Simulation summary

2H-AlN, Ge_{Al}–Si_{Al} pair, charge +1, spin 1/2, about Cs symmetry, nucleus: Al with 4 N at 1.88 to 1.90 Å, 3.16 Å from the atom with the most spin, mean of 2 alike | PBEsol on HSE06 geometries (remark: this charge is never the stable one; the isotropic part lacks core polarization) | isotropic ²⁷Al HFCC 15.2 MHz | ²⁷Al anisotropic hyperfine constant b (A∥ = a + 2b) 0.73 MHz
HfZrO4 in Pc, No. 7, W_{Hf}–v_{O} pair, polar orthorhombic phase, Hf and Zr in alternate (001) planes, charge +1, spin 1/2, on the O site with 2 Hf and 2 Zr at a mean 2.19 Å, about C1 symmetry, nucleus: Zr with 6 O at 2.03 to 2.34 Å, 3.35 Å from the atom with the most spin | HSE06 hybrid DFT (remark: not checked against measurements; the sign means little, as η is near 1) | ⁹¹Zr quadrupole coupling constant C_Q -28.7 MHz | asymmetry parameter η 1
wurtzite GaN in P63mc, Ca on Ga's site next to Sc on Ga's site, charge +1, spin 1, about Cs symmetry, nucleus: Sc with 4 N at 2.02 to 2.08 Å, part of the defect, 4.84 Å from the atom with the most spin | PBEsol on HSE06 geometries (remark: transition-metal guests' couplings missed their lab check) | Fermi contact hyperfine coupling of ⁴⁵Sc -0.64 MHz | anisotropic hyperfine constant b of ⁴⁵Sc (A∥ = a + 2b) -0.04 MHz
Ir in Fm-3m, No. 225, freestanding 5.12 nm thick membrane with (111) surface orientation, made, 23 atomic layers thick, [10-1] transport direction, T = 300 K | r2SCAN meta-GGA (remark: not checked against measurements) | ballistic Landauer conductance per width 115 G₀/nm | area-normalized ballistic conductance 1.74 ×10¹⁵ S/m² | ballistic conductance per area normalized to the bulk value 0.869 | σ/σ_bulk (same constant τ) 0.756
(101) surface of α-cristobalite SiO2 with 4.9 Q³ silanols/nm², band of the umbrella of CH3 bonded to In (2 modes per cell) at the reacting site after the step Hf-O-H* + InMe3 → Hf-O-InMe2* + CH4 (earlier: HfCl4 binds at O-H and loses Cl as HCl, then H2O replaces the grafted group's Cl with OH, releasing HCl (three times)), cell area 1.6 nm² | r²SCAN+rVV10 (remark: such values missed their lab check in r2SCAN+rVV10; the product may have lower forms) | position of the band's lowest-lying mode in the harmonic approximation 1180 1/cm | ω_harm (highest mode of the band) 1186 1/cm
the reaction MoO2Cl2* → MoO2Cl* + Cl* on Si-terminated Mo3Si(110) precovered with 14.8 H per nm², 1.35 nm² cell | rev-vdW-DF2 (remark: this method missed its lab check on clean surfaces' barriers; the layer rearranges into a higher form than its reference, and a lower one may exist; an adsorbed state may be short-lived) | forward activation barrier from the adsorbed reactant 0.51 eV
TiO2 in the rutile structure with Pb on 1 of the Ti sites and H on 2 of the interstitial sites in 16 formula units, lowest-energy configuration found, zero stress, space group P1 | DFT (PBEsol) (remark: not checked against measurements; the rutile cell can't hold a distortion that may lower it) | lowest zone-centre optical mode frequency (50-atom cell, LO–TO splitting neglected) 47 1/cm | highest optical phonon frequency at q = 0 (50-atom cell, no non-analytical correction) 3259 1/cm
N out-diffusion at the Mo(100) surface, N coverage 5.0 atoms/nm² (4 per cell), most weakly bound atom moving from its most stable subsurface site (depth ≤ 2.15 Å) to its most stable surface site, the rest staying adsorbed | RPBE + harmonic transition-state theory on rescaled rev-vdW-DF2 geometries and vibrations (remark: not checked against measurements) | log₁₀(k/s⁻¹) at 200 °C 12.2 | log₁₀(k/s⁻¹) at 300 °C 12.3 | log₁₀(k/s⁻¹) at 400 °C 12.4